Calculated properties

| compound | symmetry | case | theory | result |
|---|---|---|---|---|
| InAsNi₂O₆ | R3 | - | DFT (PBEsol) | cell volume per atom 10.2 A^3/atom |
| lautite (CuAsS) | Pnma | +1% biaxial strain in the (010) plane | DFT-LDA | N(E) within ~0.4 eV of EF 0.099 states/eV per atom; E_strain 1.605 meV/atom; ⟨σ∥⟩ (tension positive) 1.474 GPa |
| AlB₇N₈ | Cm | - | PBE+D3(BJ) | formation energy per atom -1.13 eV/atom |
| Zr₂SiGe | Pmmm | - | DFT (PBE) | cell volume per atom 18.9 A^3/atom |